Calculated properties

## (101) surface of α-cristobalite SiO2 with 4.9 Q³ silanols/nm², band of the rock of CH2 bonded to C and N (mixed with the C-C stretch of CH2 bonded to C and N; the 3rd highest in wavenumber of 4 such; one mode per cell) at the reacting site after the step O-H* + SiMe3(NC4H8) → O-SiMe2(NC4H8)* + CH4, A_cell = 1.6 nm²
rev-vdW-DF2 results
remark: not checked against measurements; the product may have lower forms
infrared intensity (per cell, field normal to the surface): 4.9 km/mol